formula  symmetry  system  theory  remark  result
tetragonal LaVO4  I41/amd  Sc substituting for V, 1 in 6  PBEsol+U  doubtful: the moment doesn't fit the electron count, so bands are partly filled on this k-mesh  net spin moment of the cell 1.392 μB; largest spin moment on one atom 0.288 μB
Pd8Si2S  P-1  neutral Pd vacancy (13-fold site), 33-atom cell, from the pure elements  GGA-PBEsol  doubtful: it relaxed to a cell whose proportions differ from the given one's by over 8%  formation energy 0.99 eV
SrCaSi4  I-4m2  (100) face, 10.8 Å thin film  GGA-PBEsol  -  work function 3.36 eV
CsCl-type NpTe  -  (110) face, 10.4 Å thin film  HSE06  doubtful: the run may have ended in a false, metastable or unconverged electronic or spin state  magnetic moment 2.46 μB per atom
Fe5AlSi4  P4/mmm  (101) face, 10.8 Å thin film  GGA-PBEsol  -  mean distance to the nearest neighbour 2.327 Å; distance between the film's outermost nuclei 10.25 Å; shortest distance between two atoms 2.258 Å
Sr2Sc2O5  C2/m  (010) face, 6.2 Å thin film  BLYP  -  ionization energy 3.63 eV
AgHg2BSe4  I-4  Sb(Hg) defect (site 1 of 2), site fraction 1/8  HSE06  -  calculated widest gap near the Fermi level 0.489 eV; calculated gap between filled and empty levels 0.000 eV
BaSr5O6  C2/m  -  r²SCAN  -  lattice constant a 6.414 Å; lattice constant b 11.11 Å; lattice constant c 6.406 Å